the gas-phase protolysis BCl3 + (CH3)2NNH2 → BCl2NHN(CH3)2 + HCl
functional: r2SCAN-D4//ωB97X-D3(BJ)
ΔH of reaction at 298 K: -54.3 kJ/mol

the gas-phase reaction Ti(C5Me5)(OMe)3 + H2 → Ti(C5Me5)H(OMe)2 + MeOH
functional: ωB97M-V//PBE0-D3(BJ)
remark: not checked against measurements
enthalpy change of the reaction at 298 K: 112.5 kJ/mol
reaction free energy at 298 K and 1 bar: 98 kJ/mol
reaction free energy at 500 K and 1 bar: 87 kJ/mol
reaction free energy at 700 K and 1 bar: 78 kJ/mol

the gas-phase silylation TiBr4 + Si2H6 → Ti(SiH3)Br3 + SiH3Br
functional: PBE0-D3(BJ)//ωB97X-D3(BJ)
remark: not checked against measurements
ΔH of reaction at 298 K: 76.8 kJ/mol

gas-phase reaction Mo(N(CH3)2)4 → MoH(N(CH3)2)3 + CH3NCH2
functional: CCSD(T)//PBE0-D3(BJ)
remark: not checked against measurements; a ground state's spin is unsure
molar reaction enthalpy at 298 K: 181.6 kJ/mol

gas-phase reaction V(NEt2)4 → VH(NEt2)3 + EtN=CHMe
functional: r2SCAN-D4//PBE0-D3(BJ)
remark: not checked against measurements
enthalpy change of the reaction at 298 K: 180.2 kJ/mol

gas-phase reaction Al(CH3)3 + Si(OCH3)(OSiH3)3 → Al(OSi(OSiH3)3)(CH3)2 + C2H6, second reactant: a molecular model of a methoxy group; surface modeled: silica
functional: PBE0-D3(BJ)//ωB97X-D3(BJ)
remark: not checked against measurements; the new group bends back onto the metal, which a surface may not allow
ΔH of reaction at 298 K: -220.4 kJ/mol

gas-phase reaction Hf(iBu)(OMe)3 → HfH(OMe)3 + Me2C=CH2
functional: ωB97M-V//PBE0-D3(BJ)
remark: not checked against measurements
enthalpy change of the reaction at 298 K: 99.5 kJ/mol
reaction free energy at 298 K and 1 bar: 49 kJ/mol
reaction free energy at 500 K and 1 bar: 12 kJ/mol
reaction free energy at 700 K and 1 bar: -25 kJ/mol

the gas-phase reaction Al(iPr-amd)(CH3)2 → Al(CH3)2 + iPr-amd, iPr-amd: N,N'-diisopropylacetamidinate
functional: ωB97M(2)//PBE0-D3(BJ)
remark: not checked against measurements
molar reaction enthalpy at 298 K: 514.2 kJ/mol

the gas-phase reaction Al(CH3CH(CH2)CH3)2(N(CH3)2) → Al(CH3CH(CH2)CH3)2 + N(CH3)2
functional: optB88-vdW//PBE0-D3(BJ)
remark: not checked against measurements
molar reaction enthalpy at 298 K: 376.5 kJ/mol

gas-phase reaction NiF2 → NiF + F
functional: ωB97M-V//PBE0-D3(BJ)
remark: the program warned about an electronic state
molar reaction enthalpy at 298 K: 484.6 kJ/mol

gas-phase reaction MoO2Br2 + Si(OH)(NH2)3 → MoO2(OSi(NH2)3)Br + HBr, second reactant: a molecular model of a silanol on nitride; surface modeled: silicon nitride
functional: r2SCAN-D4//ωB97X-D3(BJ)
remark: not checked against measurements; the new group bends back onto the metal, which a surface may not allow
ΔH of reaction at 298 K: -8.6 kJ/mol

the gas-phase silylation MoI4 + SiH4 → Mo(SiH3)I3 + HI
functional: PW6B95-D3(BJ)//ωB97X-D3(BJ)
remark: not checked against measurements
ΔH of reaction at 298 K: 105.5 kJ/mol

the gas-phase reaction MoOBr4 + H2 → Mo(O)HBr3 + HBr
functional: r2SCAN-D4//PBE0-D3(BJ)
remark: not checked against measurements
enthalpy change of the reaction at 298 K: 57.3 kJ/mol

gas-phase reaction As(OiPr)3 + H2O → As(OH)(OiPr)2 + iPrOH
functional: PBE0-D3(BJ)
remark: not checked against measurements
enthalpy change of the reaction at 298 K: 3.3 kJ/mol
ΔS_rxn at 298 K and 1 bar: 36 J/(mol K)

the gas-phase oxidative addition Ru(CO)3 + N2H4 → Ru(NH2)2(CO)3
functional: r2SCAN-D4//ωB97X-D3(BJ)
remark: the same calculation in ωB97M-V missed its lab check on transition metals' reaction enthalpies
ΔH of reaction at 298 K: -265.5 kJ/mol

the gas-phase reaction Ir(hfac)(cod) + NH3 → Ir(NH2)(cod) + Hhfac, cod: 1,5-cyclooctadiene, hfac: hexafluoroacetylacetonato
functional: r2SCAN-D4//PBE0-D3(BJ)
remark: not checked against measurements; a species has a lower, rearranged form
enthalpy change of the reaction at 298 K: 197.1 kJ/mol

the gas-phase reaction Nb(NEtMe)5 + H2O → Nb(NEtMe)4(OH) + HNEtMe
functional: ωB97M-V//PBE0-D3(BJ)
remark: not checked against measurements
enthalpy change of the reaction at 298 K: -48.2 kJ/mol
reaction free energy at 298 K and 1 bar: -67 kJ/mol
reaction free energy at 500 K and 1 bar: -79 kJ/mol
reaction free energy at 700 K and 1 bar: -90 kJ/mol

the gas-phase ligand exchange Pt(MeCp)(CH3)3 + Al(CH3)2Cl → Pt(MeCp)(CH3)2Cl + Al(CH3)3
functional: r2SCAN-D4//ωB97X-D3(BJ)
remark: not checked against measurements
ΔH of reaction at 298 K: 97.8 kJ/mol

gas-phase reaction Al(N(CH3)2)2(EtCp) → Al(N(CH3)2)(EtCp) + N(CH3)2
functional: r2SCAN+rVV10//PBE0-D3(BJ)
remark: not checked against measurements
molar reaction enthalpy at 298 K: 325.2 kJ/mol

the gas-phase reaction SiHMe(OEt)2 + HF → SiHF(OEt)2 + CH4
functional: ωB97M-V//PBE0-D3(BJ)
enthalpy change of the reaction at 298 K: -152.6 kJ/mol
reaction free energy at 298 K and 1 bar: -153 kJ/mol
reaction free energy at 500 K and 1 bar: -152 kJ/mol
reaction free energy at 700 K and 1 bar: -149 kJ/mol

gas-phase reaction CH3CH2OH + Si(O)(OSiH3)3 → CH2CH2OH + Si(OH)(OSiH3)3, second reactant: a molecular model of a non-bridging oxygen, which is an Si-O radical; surface modeled: silica
functional: CCSD(T)//ωB97X-D3(BJ)
remark: not checked against measurements
ΔH of reaction at 298 K: -90.1 kJ/mol

vapor-phase conversion of RhCl(PF3) into Rh(C2H5)ClI(PF3) via CH3CH2I oxidative addition
functional: PBE0-D3(BJ)//ωB97X-D3(BJ)
remark: the same calculation in ωB97M-V missed its lab check on transition metals' reaction enthalpies
ΔH of reaction at 298 K: -181.5 kJ/mol

gas-phase reaction Ta(CH3)3Cl2 → Ta(CH3)3Cl + Cl
functional: CCSD(T)//PBE0-D3(BJ)
remark: not checked against measurements
molar reaction enthalpy at 298 K: 424.3 kJ/mol

the gas-phase reaction TiF4 + H2S → TiF3(SH) + HF
functional: PBE0-D3(BJ)
remark: not checked against measurements
enthalpy change of the reaction at 298 K: 78.4 kJ/mol
ΔS_rxn at 298 K and 1 bar: 17 J/(mol K)